Relaxed structures from a DFT study of Hg on Zn's site at the perfect basal screw dislocation in ZnO (P63mc)

They can include metastable forms and reference structures, such as a clean host or a free molecule. Learned potentials proposed many of the starting structures, and made any amorphous part.

The defect in the perfect supercell (HgO288Zn287, charge -2), relaxed in r2SCAN:
576
Lattice="16.8108 -15.6338 0 16.8108 15.6338 0 0 0 12.941" pbc="T T T"
O 18.679 -13.375 -0.001
Zn 14.943 -13.034 0
O 14.939 -11.055 0
O 20.574 -11.006 0
Zn 18.679 -10.452 0
Zn 13.07 -10.432 0
O 13.07 -8.454 0
O 18.679 -8.458 0
O 24.286 -8.453 0
Zn 9.338 -7.83 0
Zn 14.935 -7.817 0
Zn 20.545 -7.833 0
O 9.34 -5.853 0
O 20.547 -5.851 0.001
O 26.153 -5.85 0.001
O 14.939 -5.841 0
Zn 7.471 -5.226 0.001
Zn 13.071 -5.221 0
Zn 18.679 -5.227 0
Zn 24.287 -5.22 0.001
O 7.472 -3.249 0
O 13.074 -3.243 0
O 18.679 -3.247 0
O 24.282 -3.243 0
O 29.879 -3.247 0.001
Zn 3.767 -2.679 0
Zn 9.339 -2.619 0
Zn 14.943 -2.621 0
Zn 20.546 -2.621 0
Zn 26.151 -2.618 0
O 3.987 -0.731 0
O 9.354 -0.642 0
O 14.946 -0.642 0
O 20.545 -0.642 0
O 26.144 -0.64 0.001
O 31.743 -0.64 0.001
Hg 1.878 0.014 0.002
Zn 7.483 -0.018 0
Zn 13.079 -0.015 0
Zn 18.678 -0.016 0
Zn 24.277 -0.014 0.001
Zn 29.873 -0.012 0.001
O 7.475 1.965 -0.001
O 13.077 1.964 -0.001
O 18.678 1.962 0
O 24.279 1.964 0
O 29.885 1.968 0
Zn 9.343 2.592 -0.001
Zn 14.944 2.59 0
Zn 20.545 2.589 0
Zn 26.147 2.592 0
Zn 3.788 2.652 -0.001
O 9.342 4.571 0
O 14.944 4.568 0
O 20.546 4.566 0
O 26.149 4.569 0
Zn 7.474 5.202 0
Zn 13.075 5.193 0
Zn 18.678 5.194 0
Zn 24.281 5.193 0
O 13.072 7.169 0
O 18.679 7.172 0
O 24.284 7.17 0
Zn 9.343 7.806 0
Zn 14.941 7.789 0
Zn 20.546 7.799 0
O 14.935 9.764 0.001
O 20.548 9.778 0.001
Zn 13.075 10.41 0.001
Zn 18.679 10.406 0.001
O 18.68 12.394 0
Zn 14.941 13.012 0.001
O 15.869 -13.662 1.622
O 12.138 -11.06 1.618
O 17.73 -11.006 1.639
Zn 15.859 -10.413 1.621
Zn 21.493 -10.412 1.63
O 10.271 -8.457 1.618
O 15.868 -8.437 1.618
O 21.487 -8.437 1.623
Zn 12.138 -7.828 1.618
Zn 17.745 -7.833 1.614
Zn 23.356 -7.822 1.618
O 6.546 -5.863 1.619
O 12.14 -5.85 1.618
O 17.744 -5.851 1.618
O 23.352 -5.844 1.618
Zn 10.271 -5.224 1.618
Zn 15.877 -5.225 1.619
Zn 21.482 -5.224 1.616
Zn 27.086 -5.223 1.619
O 4.684 -3.274 1.638
O 10.274 -3.247 1.618
O 15.877 -3.245 1.618
O 21.481 -3.245 1.617
O 27.081 -3.246 1.619
Zn 6.543 -2.62 1.622
Zn 12.141 -2.618 1.618
Zn 17.745 -2.621 1.617
Zn 23.348 -2.619 1.618
Zn 28.951 -2.619 1.62
O 6.593 -0.644 1.639
O 12.148 -0.64 1.619
O 17.745 -0.642 1.617
O 23.345 -0.641 1.618
O 28.941 -0.64 1.618
Zn 10.28 -0.014 1.619
Zn 15.878 -0.016 1.617
Zn 21.478 -0.015 1.618
Zn 27.075 -0.012 1.618
Zn 32.628 -0.007 1.645
O 4.68 1.972 1.618
O 10.276 1.965 1.618
O 15.877 1.963 1.617
O 21.479 1.963 1.617
O 27.08 1.966 1.617
Zn 6.551 2.598 1.621
Zn 12.143 2.59 1.617
Zn 17.745 2.589 1.617
Zn 23.346 2.59 1.617
Zn 28.948 2.595 1.616
O 6.545 4.576 1.621
O 12.142 4.568 1.618
O 17.745 4.566 1.617
O 23.347 4.568 1.618
Zn 10.276 5.199 1.617
Zn 15.878 5.193 1.618
Zn 21.48 5.193 1.617
Zn 27.081 5.199 1.618
O 10.275 7.176 1.618
O 15.877 7.17 1.619
O 21.481 7.171 1.617
Zn 12.143 7.803 1.618
Zn 17.745 7.799 1.618
Zn 23.351 7.796 1.618
O 12.141 9.78 1.619
O 17.745 9.778 1.618
Zn 15.867 10.387 1.619
Zn 21.486 10.387 1.627
O 15.852 12.359 1.619
Zn 17.729 12.956 1.642
Zn 17.717 -12.982 1.659
Zn 4.729 -0.006 1.652
O 0.809 -0.73 1.821
O 18.678 -13.661 3.238
Zn 14.931 -13.037 3.242
O 14.935 -11.058 3.238
O 20.549 -11.054 3.236
Zn 13.068 -10.433 3.237
Zn 18.685 -10.412 3.248
O 13.071 -8.455 3.236
O 24.286 -8.453 3.236
O 18.682 -8.436 3.241
Zn 9.337 -7.83 3.236
Zn 14.938 -7.822 3.239
Zn 20.55 -7.816 3.239
O 9.341 -5.853 3.237
O 26.152 -5.851 3.236
O 14.941 -5.845 3.238
O 20.548 -5.84 3.237
Zn 7.472 -5.226 3.237
Zn 13.072 -5.222 3.236
Zn 18.677 -5.224 3.234
Zn 24.285 -5.222 3.237
O 7.479 -3.25 3.24
O 29.878 -3.25 3.238
O 13.075 -3.245 3.235
O 18.678 -3.245 3.235
O 24.282 -3.244 3.236
Zn 3.737 -2.621 3.236
Zn 9.344 -2.62 3.237
Zn 14.943 -2.62 3.235
Zn 20.546 -2.621 3.235
Zn 26.15 -2.618 3.236
O 3.741 -0.639 3.238
O 9.363 -0.642 3.243
O 14.946 -0.641 3.235
O 20.545 -0.643 3.235
O 26.143 -0.64 3.235
Zn 13.079 -0.014 3.236
Zn 18.678 -0.016 3.234
Zn 24.277 -0.014 3.235
Zn 29.853 -0.009 3.246
O 7.481 1.971 3.24
O 13.077 1.964 3.235
O 18.678 1.962 3.234
O 24.279 1.964 3.235
O 29.875 1.97 3.237
Zn 3.735 2.601 3.231
Zn 9.348 2.596 3.237
Zn 14.944 2.589 3.234
Zn 20.545 2.59 3.234
Zn 26.147 2.593 3.234
O 9.345 4.574 3.237
O 14.944 4.567 3.235
O 20.546 4.567 3.235
O 26.148 4.57 3.236
Zn 7.478 5.202 3.238
Zn 13.076 5.195 3.235
Zn 18.678 5.193 3.235
Zn 24.28 5.196 3.236
O 13.074 7.172 3.235
O 18.677 7.17 3.235
O 24.282 7.172 3.238
Zn 9.343 7.805 3.236
Zn 14.943 7.795 3.238
Zn 20.548 7.789 3.238
O 14.939 9.771 3.242
O 20.551 9.764 3.242
Zn 13.075 10.408 3.237
Zn 18.683 10.387 3.244
Zn 14.937 13.014 3.237
O 31.706 -0.645 3.264
Zn 1.874 -0.006 3.287
Zn 7.502 -0.008 3.254
O 18.691 12.359 3.253
O 4.671 1.969 4.85
O 15.875 -13.669 4.852
Zn 17.741 -13.034 4.858
O 12.136 -11.061 4.855
O 17.744 -11.056 4.856
Zn 15.875 -10.432 4.853
Zn 21.484 -10.43 4.854
O 10.271 -8.457 4.853
O 15.875 -8.454 4.853
O 21.483 -8.452 4.854
Zn 12.138 -7.829 4.854
Zn 17.741 -7.821 4.856
Zn 23.351 -7.827 4.853
O 6.538 -5.854 4.854
O 12.141 -5.851 4.854
O 17.743 -5.844 4.855
O 23.35 -5.849 4.853
Zn 10.273 -5.224 4.854
Zn 15.875 -5.22 4.854
Zn 21.483 -5.22 4.855
Zn 27.085 -5.224 4.854
O 4.674 -3.246 4.856
O 10.278 -3.247 4.855
O 15.877 -3.243 4.853
O 21.48 -3.243 4.854
O 27.08 -3.247 4.854
Zn 6.54 -2.619 4.853
Zn 12.144 -2.619 4.854
Zn 17.745 -2.619 4.852
Zn 23.348 -2.618 4.853
Zn 28.949 -2.619 4.856
O 0.925 -0.646 4.886
O 6.546 -0.64 4.856
O 12.152 -0.642 4.856
O 17.747 -0.641 4.853
O 23.343 -0.64 4.852
O 28.93 -0.642 4.863
Zn 4.68 -0.011 4.856
Zn 10.288 -0.011 4.859
Zn 15.88 -0.015 4.852
Zn 21.477 -0.015 4.852
Zn 27.068 -0.011 4.857
Zn 32.682 -0.018 4.855
O 10.279 1.967 4.855
O 15.878 1.963 4.852
O 21.478 1.963 4.851
O 27.076 1.967 4.854
Zn 6.539 2.597 4.853
Zn 12.146 2.593 4.853
Zn 17.746 2.588 4.852
Zn 23.346 2.59 4.852
Zn 28.944 2.595 4.856
O 6.54 4.575 4.854
O 12.144 4.57 4.854
O 17.745 4.565 4.853
O 23.347 4.567 4.853
Zn 10.278 5.2 4.854
Zn 15.877 5.192 4.854
Zn 21.48 5.192 4.854
Zn 27.079 5.199 4.854
O 10.275 7.177 4.854
O 15.876 7.168 4.855
O 21.482 7.168 4.856
Zn 12.144 7.803 4.853
Zn 17.744 7.794 4.855
Zn 23.347 7.803 4.853
O 12.141 9.78 4.855
O 17.741 9.769 4.858
Zn 15.877 10.407 4.854
Zn 21.481 10.41 4.855
O 15.876 12.384 4.852
Zn 17.746 13.013 4.855
O 18.684 -13.659 6.47
Zn 14.94 -13.043 6.47
O 14.941 -11.063 6.471
O 20.549 -11.057 6.471
Zn 13.074 -10.435 6.471
Zn 18.68 -10.43 6.471
O 13.073 -8.456 6.47
O 18.679 -8.451 6.47
O 24.285 -8.454 6.47
Zn 9.336 -7.829 6.47
Zn 14.94 -7.828 6.47
Zn 20.547 -7.826 6.47
O 9.339 -5.852 6.471
O 26.15 -5.851 6.471
O 14.942 -5.85 6.471
O 20.547 -5.847 6.471
Zn 7.471 -5.224 6.471
Zn 13.074 -5.224 6.471
Zn 18.68 -5.22 6.471
Zn 24.284 -5.223 6.471
O 7.476 -3.246 6.471
O 13.078 -3.247 6.471
O 18.679 -3.242 6.471
O 24.279 -3.246 6.471
O 29.885 -3.248 6.471
Zn 3.735 -2.619 6.471
Zn 9.342 -2.618 6.471
Zn 14.944 -2.618 6.471
Zn 20.547 -2.617 6.471
Zn 26.147 -2.62 6.471
O 3.744 -0.639 6.471
O 9.347 -0.64 6.471
O 14.95 -0.641 6.471
O 20.546 -0.639 6.471
O 26.135 -0.642 6.471
O 31.741 -0.642 6.471
Zn 1.879 -0.004 6.471
Zn 7.48 -0.01 6.471
Zn 13.084 -0.013 6.471
Zn 18.678 -0.016 6.471
Zn 24.271 -0.013 6.471
Zn 29.878 -0.014 6.471
O 7.474 1.968 6.47
O 13.079 1.964 6.47
O 18.678 1.962 6.47
O 24.276 1.964 6.47
O 29.881 1.966 6.47
Zn 3.741 2.598 6.47
Zn 9.342 2.595 6.47
Zn 14.946 2.589 6.47
Zn 20.546 2.587 6.47
Zn 26.143 2.595 6.47
O 9.342 4.573 6.471
O 14.944 4.566 6.471
O 20.546 4.564 6.471
O 26.146 4.572 6.471
Zn 7.475 5.202 6.471
Zn 13.079 5.198 6.471
Zn 18.679 5.191 6.471
Zn 24.278 5.198 6.471
O 13.077 7.174 6.471
O 18.681 7.167 6.471
O 24.281 7.175 6.47
Zn 9.342 7.805 6.471
Zn 14.944 7.803 6.471
Zn 20.547 7.801 6.471
O 14.942 9.779 6.471
O 20.547 9.777 6.471
Zn 13.077 10.409 6.471
Zn 18.679 10.405 6.471
O 18.682 12.38 6.471
Zn 14.944 13.015 6.471
O 15.875 -13.669 8.088
Zn 17.741 -13.034 8.082
O 12.136 -11.061 8.086
O 17.744 -11.056 8.085
Zn 15.875 -10.432 8.088
Zn 21.484 -10.43 8.087
O 10.271 -8.457 8.087
O 15.875 -8.454 8.087
O 21.483 -8.452 8.086
Zn 12.138 -7.829 8.087
Zn 17.741 -7.821 8.084
Zn 23.351 -7.827 8.088
O 6.538 -5.854 8.088
O 12.141 -5.851 8.088
O 17.743 -5.844 8.087
O 23.35 -5.849 8.089
Zn 10.273 -5.224 8.088
Zn 15.875 -5.22 8.087
Zn 21.483 -5.22 8.087
Zn 27.085 -5.224 8.088
O 4.674 -3.246 8.086
O 10.278 -3.247 8.086
O 15.877 -3.243 8.088
O 21.48 -3.243 8.088
O 27.08 -3.247 8.088
Zn 6.54 -2.619 8.088
Zn 12.144 -2.619 8.087
Zn 17.745 -2.619 8.089
Zn 23.348 -2.618 8.089
Zn 28.949 -2.619 8.086
O 0.925 -0.646 8.056
O 6.546 -0.64 8.085
O 12.152 -0.642 8.086
O 17.747 -0.641 8.089
O 23.343 -0.64 8.09
O 28.93 -0.642 8.08
Zn 4.68 -0.011 8.086
Zn 10.288 -0.011 8.082
Zn 15.88 -0.015 8.09
Zn 21.476 -0.015 8.09
Zn 27.068 -0.011 8.085
Zn 32.682 -0.018 8.087
O 4.671 1.969 8.09
O 10.279 1.967 8.085
O 15.878 1.963 8.088
O 21.478 1.963 8.089
O 27.076 1.967 8.087
Zn 6.539 2.597 8.087
Zn 12.146 2.593 8.087
Zn 17.746 2.588 8.088
Zn 23.345 2.59 8.089
Zn 28.944 2.595 8.084
O 6.54 4.575 8.088
O 12.144 4.57 8.088
O 17.745 4.565 8.089
O 23.347 4.567 8.088
Zn 10.278 5.2 8.087
Zn 15.877 5.192 8.088
Zn 21.48 5.192 8.087
Zn 27.079 5.199 8.088
O 10.275 7.177 8.088
O 15.876 7.168 8.086
O 21.482 7.168 8.085
Zn 12.144 7.803 8.088
Zn 17.744 7.794 8.086
Zn 23.347 7.803 8.088
O 12.141 9.78 8.088
O 17.741 9.769 8.084
Zn 15.877 10.408 8.088
Zn 21.481 10.41 8.087
O 15.876 12.384 8.09
Zn 17.746 13.013 8.087
O 18.678 -13.661 9.702
Zn 14.931 -13.037 9.698
O 14.935 -11.058 9.703
O 20.549 -11.054 9.705
Zn 13.068 -10.433 9.704
Zn 18.685 -10.412 9.693
O 13.071 -8.455 9.704
O 24.286 -8.453 9.705
O 18.682 -8.436 9.7
Zn 9.337 -7.83 9.705
Zn 14.938 -7.822 9.701
Zn 20.55 -7.816 9.701
O 9.341 -5.853 9.705
O 26.152 -5.851 9.706
O 14.941 -5.845 9.704
O 20.548 -5.84 9.705
Zn 7.472 -5.226 9.705
Zn 13.072 -5.222 9.706
Zn 18.677 -5.224 9.707
Zn 24.285 -5.222 9.705
O 7.479 -3.25 9.701
O 29.878 -3.25 9.704
O 13.075 -3.245 9.706
O 18.678 -3.245 9.707
O 24.282 -3.244 9.706
Zn 3.737 -2.621 9.706
Zn 9.344 -2.62 9.704
Zn 14.943 -2.62 9.707
Zn 20.546 -2.621 9.707
Zn 26.15 -2.618 9.706
O 3.742 -0.639 9.704
O 9.363 -0.642 9.698
O 14.946 -0.641 9.706
O 20.545 -0.643 9.707
O 26.143 -0.64 9.707
O 31.707 -0.644 9.678
Zn 1.874 -0.006 9.656
Zn 7.502 -0.008 9.687
Zn 13.079 -0.014 9.706
Zn 18.678 -0.016 9.707
Zn 24.277 -0.014 9.707
Zn 29.853 -0.009 9.696
O 7.481 1.971 9.699
O 13.077 1.964 9.705
O 18.678 1.962 9.706
O 24.279 1.964 9.706
O 29.875 1.97 9.703
Zn 3.736 2.601 9.708
Zn 9.348 2.596 9.703
Zn 14.944 2.589 9.706
Zn 20.545 2.59 9.706
Zn 26.147 2.593 9.706
O 9.345 4.574 9.705
O 14.943 4.567 9.706
O 20.546 4.567 9.706
O 26.148 4.57 9.706
Zn 7.478 5.202 9.703
Zn 13.076 5.195 9.707
Zn 18.678 5.193 9.706
Zn 24.28 5.196 9.705
O 13.074 7.172 9.706
O 18.677 7.17 9.706
O 24.282 7.172 9.703
Zn 9.343 7.805 9.705
Zn 14.943 7.795 9.703
Zn 20.548 7.789 9.703
O 14.939 9.771 9.7
O 20.551 9.764 9.7
Zn 13.075 10.408 9.705
Zn 18.684 10.387 9.698
O 18.691 12.359 9.689
Zn 14.937 13.014 9.705
O 0.81 -0.729 11.122
O 15.869 -13.662 11.318
Zn 17.717 -12.981 11.281
O 12.138 -11.06 11.324
O 17.73 -11.005 11.302
Zn 15.859 -10.413 11.321
Zn 21.493 -10.412 11.311
O 10.271 -8.457 11.323
O 15.868 -8.437 11.322
O 21.487 -8.437 11.317
Zn 12.138 -7.828 11.322
Zn 17.745 -7.833 11.326
Zn 23.356 -7.821 11.323
O 6.546 -5.863 11.323
O 12.14 -5.85 11.323
O 17.744 -5.851 11.324
O 23.352 -5.844 11.324
Zn 10.271 -5.224 11.323
Zn 15.877 -5.225 11.323
Zn 21.482 -5.224 11.326
Zn 27.086 -5.223 11.324
O 4.685 -3.274 11.303
O 10.274 -3.247 11.324
O 15.877 -3.245 11.323
O 21.481 -3.245 11.324
O 27.082 -3.246 11.323
Zn 6.543 -2.62 11.319
Zn 12.141 -2.618 11.323
Zn 17.745 -2.621 11.324
Zn 23.348 -2.619 11.324
Zn 28.951 -2.619 11.322
O 6.593 -0.645 11.303
O 12.148 -0.64 11.323
O 17.745 -0.642 11.324
O 23.345 -0.641 11.324
O 28.941 -0.64 11.324
Zn 4.729 -0.006 11.289
Zn 10.28 -0.014 11.323
Zn 15.878 -0.016 11.324
Zn 21.478 -0.015 11.324
Zn 27.075 -0.012 11.324
Zn 32.629 -0.007 11.297
O 4.68 1.972 11.321
O 10.276 1.965 11.322
O 15.877 1.963 11.323
O 21.479 1.963 11.323
O 27.08 1.966 11.323
Zn 6.551 2.598 11.319
Zn 12.143 2.59 11.323
Zn 17.745 2.589 11.323
Zn 23.346 2.59 11.323
Zn 28.948 2.595 11.325
O 6.545 4.576 11.32
O 12.142 4.568 11.323
O 17.745 4.566 11.324
O 23.347 4.568 11.323
Zn 10.276 5.199 11.324
Zn 15.878 5.193 11.323
Zn 21.48 5.193 11.324
Zn 27.081 5.199 11.323
O 10.275 7.176 11.323
O 15.877 7.17 11.322
O 21.481 7.171 11.325
Zn 12.143 7.803 11.323
Zn 17.745 7.799 11.324
Zn 23.351 7.795 11.323
O 12.141 9.78 11.324
O 17.744 9.778 11.324
Zn 15.867 10.387 11.323
Zn 21.486 10.387 11.315
O 15.852 12.359 11.323
Zn 17.729 12.956 11.3
